First-principles data

1. orthorhombic AgPd2Sn (space group Pmmm): r²SCAN D_calc 10.82 g/cm³, mean nearest-neighbour distance 2.830 Å, a 3.996 Å, unit cell dimension b 8.044 Å, lattice constant c 8.395 Å, avg. NN distance at the Ag site (12 neighbors) 2.895 Å
2. monoclinic IrMnZn4 (space group C2/m), +1% [100] uniaxial strain: r²SCAN maximum distance from Mn to its first-shell neighbors 2.799 Å, average lateral strain -0.277 %
3. orthorhombic Cu3Mo2Pt6W (space group Cmmm), (001) in-plane biaxial strain of +2%: HISS theoretical band gap E_g 0.00 eV
4. Ba2CaCu2Tl2O8 (space group I4/mmm), +1.6% uniaxial strain along [100]: GGA-PBEsol density of states within about 0.4 eV of the Fermi energy 0.154 states/eV per atom, energy difference ΔE with respect to the unstrained lattice 1.251 meV atom⁻¹, uniaxial stress (tension positive) 1.989 GPa
5. RuCuAl4 (space group C2/m), -3% uniaxial strain along [100]: r²SCAN volume 13.7 Å3/atom
6. Mg3CdZn2S6 (space group Cm): evGW@r²SCAN theoretical band gap E_g 4.48 eV
7. lacunar spinel GaNb4S8, under 2 GPa: GGA-PBEsol density of states within about 0.4 eV of the Fermi energy 0.478 states/eV per atom
8. tetragonal CaO5Pb4 (space group I4/m): MACE-MPA-0 (machine-learned potential) G_VRH 21.64 GPa, polycrystalline Young's modulus (Hill) 56.56 GPa, second-order elastic constant C11 66.42 GPa, second-order elastic constant C12 25.78 GPa, second-order elastic constant C13 44.37 GPa, second-order elastic constant C33 103.1 GPa
9. monoclinic C5FeO5 (space group C2/c), under 6 GPa: M06-SX theoretical direct band gap 5.089 eV
10. monoclinic As2Ga2ORb2 (space group C2/m): LDA harmonic mean of the directional hole effective masses 0.426 mₑ
11. orthorhombic BiCd2PS6 (space group Cmc21): AK13 (remark: doubtful) harmonic mean of the directional hole effective masses 0.905 mₑ
12. monoclinic Cu2SSiTe3Zn (space group Pc): M06-SX onset energy of strong light absorption (abs. coeff. 10/μm) 2.813 eV, reflectance at 589 nm 28.34 %, real part of the complex refractive index at 589 nm 3.264, extinction coefficient k at 589 nm 0.195, real part of the complex refractive index at 193 nm 2.231, extinction coefficient k at 193 nm 2.228
13. tetragonal Al2CaTe4 (space group I422), (110)-plane biaxial strain: +3%, cell clamped out of plane: HSE theoretical direct band gap 2.170 eV, harmonic mean of the directional hole effective masses 0.511 mₑ, energy difference ΔE with respect to the unstrained lattice 12.65 meV atom⁻¹, half-trace of the in-plane stress tensor (compression negative) 2.014 GPa
14. cubic AsF6K2Rb (space group Fm-3m): GW (G0W0 from PBEsol) theoretical band gap E_g 5.92 eV
15. rhombohedral Sc2SeTe2 (space group R3m): BEEF-vdW harmonic mean of the directional hole effective masses 0.286 mₑ
16. cubic Ag (elemental silver) (space group Im-3m), under 10 GPa: AM05 density of states within about 0.2 eV of the Fermi energy 0.262 states/eV per atom, mean carrier speed at the Fermi energy 14.31 10⁵ m/s
17. hexagonal PdScSn (space group P-62m): AM05 density of states within about 0.2 eV of the Fermi energy 0.369 states/eV per atom
18. monoclinic Al5As2BNP3 (space group Pm): GGA-PBEsol volume 17.6 Å3/atom
19. trigonal ordered Cd0.5Zn0.5Se (space group P3m1): SevenNet-0 (machine-learned potential) volume 26.7 Å3/atom
20. HfNiC2 (space group P4/nmm): PET-OMat-S (machine-learned potential) bulk modulus B 228 GPa
21. trigonal Al6As8BSc (space group P3m1): r²SCAN theoretical band gap E_g 0.41 eV
22. rhombohedral CoCu5Pt (space group R3m), (0001) in-plane biaxial strain of +1.2%: r²SCAN (remark: doubtful) energy difference ΔE with respect to the unstrained lattice 4.164 meV atom⁻¹
23. orthorhombic Ba2CaOP2Sr (space group Cmcm): MS-PBEl E_f -1.65 eV per atom
24. rhombohedral In2Mg3Ni2 (space group R-3m): MACE-MPA-0 (machine-learned potential) G_VRH 27.38 GPa, polycrystalline Young's modulus (Hill) 71.12 GPa, second-order elastic constant C11 119.0 GPa, second-order elastic constant C12 71.55 GPa, second-order elastic constant C13 21.49 GPa, second-order elastic constant C33 86.93 GPa